Simulation summary

Task: estimate the r²SCAN result for Ba2(CN2)F2 (space group Fmm2).
Answer: net magnetic moment 0.00 μB/atom

Task: estimate the r²SCAN result for hexagonal Sr2GaSi3 (space group #187).
Answer: net magnetic moment 0.00 μB/atom

Task: estimate the r²SCAN result for Pt5Zn3 (space group Cmmm).
Answer: net magnetic moment 0.00 μB/atom

Q: What does HSE06+D3 give for monoclinic HfZrSeS5 (space group #6)?
A: The net magnetic moment is 0.00 μB/atom.

Task: estimate the HSE06+D3 result for WMoSe4 (space group R3m).
Answer: net magnetic moment 0.00 μB/atom

Q: What does HSE06 give for RbBeF3 (space group Pm-3m)?
A: The net magnetic moment is 0.00 μB/atom.

Task: estimate the r2SCAN+rVV10 result for tetragonal ZnSnTe5 (space group #82).
Answer: net magnetic moment 0.00 μB/atom

Task: estimate the r²SCAN result for trigonal LaBeO(BO3) (space group #143).
Answer: net magnetic moment 0.00 μB/atom